Simulation summary

Q: What does r2SCAN+rVV10 give for MoF6 adsorbed on a full inhibitor layer of acetic acid (bound by AcOH → C2H3O2* + ½ H2; 7.4 per nm²), less one molecule per cell, on bare (110) face of tungsten (1.48 nm² cell) (remark: the adsorbed precursor is ionized, so this holds only at about one per cell)?
A: The d(F_mol···H_inh), shortest is 2.20 Å, the vertical distance of the precursor's Mo above the undisturbed layer's highest heavy atom is 2.4 Å and the Bader charge of the adsorbate is -0.93 e.

Q: What does r2SCAN+rVV10 give for WF6 adsorbed on a full inhibitor layer of aniline (bound by aniline + OH* → C6H6N* + H2O; 4.5 per nm²) on amorphous Al2O3 with 7.2 OH per nm² (1.11 nm² cell) (remark: one patch of a glass that a learned potential made; the slab has a lower form)?
A: The d(F_mol···H_inh), shortest is 2.46 Å, the vertical distance of the precursor's W above the undisturbed layer's highest heavy atom is 2.2 Å and the Bader charge of the adsorbate is -0.15 e.

Task: estimate the r2SCAN+rVV10 result for WF6 adsorbed on a full inhibitor layer of acetylacetone (enol) (bound by Hacac → C5H7O2* + ½ H2; 3.4 per nm²) on bare TiN(100) (1.78 nm² cell) (remark: its electronic state is in doubt; the adsorbed precursor is ionized, so this holds only at about one per cell).
Answer: d(F_mol···H_inh), shortest 2.31 Å, vertical distance of the precursor's W above the undisturbed layer's highest heavy atom 2.7 Å and Bader charge of the adsorbate -0.74 e